formula, space group, case, measured, functional, surface energy [J/m²]
hexagonal zinc monoselenide(10-10) slab, -, 13.8 Å film, "ZnSe (F-43m): surface energy = 0.6 J/m² ((110) face, fracture energy, fracture experiments)", PBE+D3(BJ), 0.56
NbGe2, I4/mmm, "(001) surface, 4.2 Å film", -, GGA-PBEsol, 1.46